First-principles data

Crystal	Case	Functional	Remark	Core-level Co 2p3/2 binding-energy shift (relative to the substrate's own line) [eV]	Initial-state part of the Co 2p3/2 shift (relative to the substrate's own line) [eV]	Final-state (screening) part of the Co 2p3/2 shift (relative to the substrate's own line) [eV]
bare Co(0001)	surface Co atom (bonded to 9 Co, and to Hf of the adsorbate; 0.2 Å below the adsorbate-free surface's top heavy atom) beside intact adsorbed HfBr4, coverage 1.19 per nm²	r²SCAN ΔSCF on r²SCAN+rVV10 geometries	its lab check passed, but had no case like this; about the mean of a spin-split line	0.13	-0.07	0.20